Calculated properties

monoclinic C<sub>3</sub>H<sub>9</sub>ClSi (P2<sub>1</sub>/m), +1% isotropic strain within the (100) plane by rVV10 (remark: doubtful) → hole effective mass (harmonic mean over directions) 1.962 m0
tetragonal ordered Mg<sub>0.4</sub>Hg<sub>0.6</sub>S (I-4m2) by r²SCAN → hole effective mass (harmonic mean over directions) 0.375 m0
Al5Ga3N8 (C222), +1.5% uniaxial strain along [100], other dimensions held by HSE (remark: doubtful) → hole effective mass (harmonic mean over directions) 0.731 m0
perovskite SrBiO<sub>3</sub>, +3% isotropic strain within the (010) plane by r²SCAN (remark: doubtful) → hole effective mass (harmonic mean over directions) 1.000 m0
tetragonal strontium cadmium chromium oxide SrCdCr<sub>2</sub>O<sub>8</sub> (I-4m2) by r²SCAN (remark: doubtful) → hole effective mass (harmonic mean over directions) 5.727 m0
rhombohedral ordered Sc<sub>0.4</sub>In<sub>0.4</sub>Ga<sub>0.2</sub>N (R3m) by GGA-PBEsol → hole effective mass (harmonic mean over directions) 0.441 m0
HfZr3O8 (C222) by r²SCAN (remark: doubtful) → hole effective mass (harmonic mean over directions) 1.964 m0
tetragonal ordered In<sub>0.2</sub>Al<sub>0.8</sub>As<sub>0.8</sub>Sb<sub>0.2</sub> (I-4m2), +1.6% isotropic strain within the (001) plane by r²SCAN → hole effective mass (harmonic mean over directions) 0.220 m0, ΔE vs. the undeformed cell 4.000 meV per atom, average in-plane stress (tensile positive) 1.574 GPa
rhombohedral BaTl<sub>2</sub>Se<sub>2</sub>O<sub>8</sub> (R-3m), shear strain of +1.8% between the [0001] and [11-20] directions by r²SCAN (remark: doubtful) → hole effective mass (harmonic mean over directions) 2.314 m0
orthorhombic SnH<sub>3</sub>BrClF (Pnma) by r2SCAN+D3(BJ) → hole effective mass (harmonic mean over directions) 3.075 m0
wolframite-type ScTaO<sub>4</sub>, uniaxially strained by +1.2% along [010] by vdW-DF-C09 (remark: doubtful) → hole effective mass (harmonic mean over directions) 3.550 m0
monoclinic ScOF, +1% isotropic strain within the (001) plane by DFT-LDA (remark: doubtful) → hole effective mass (harmonic mean over directions) 1.604 m0
trigonal lithium titanium niobium oxide Li<sub>2</sub>Ti<sub>7</sub>Nb<sub>6</sub>O<sub>30</sub> (P3), uniaxially strained by -4.5% along [1-100] by LAK (remark: doubtful) → hole effective mass (harmonic mean over directions) 2.683 m0
K2SrTa2O7 (I4/mmm), -3% uniaxial strain along [110] by r²SCAN → hole effective mass (harmonic mean over directions) 2.011 m0, ΔE vs. the undeformed cell 9.141 meV per atom, axial stress under uniaxial loading (tensile positive) -6.800 GPa
monoclinic ordered Al<sub>0.75</sub>Ga<sub>0.25</sub>GeSe (C2/m) by r2SCAN+D3(BJ) → hole effective mass (harmonic mean over directions) 0.194 m0, energy relative to the Pm ordering -0.772 meV per atom
cubic strontium aluminum niobium oxide Sr<sub>2</sub>AlNbO<sub>6</sub> (Fm-3m) by LAK (remark: doubtful) → hole effective mass (harmonic mean over directions) 1.179 m0